Calculated properties

Formula	Symmetry	System	Method	Remark	Surface energy [J m-2]
tetragonal AlBaCuSi₂ (100) surface	I4̄m2	thickness t = 4.3 Å	optB86b-vdW	doubtful: it includes the strain energy of another functional's geometry	0.98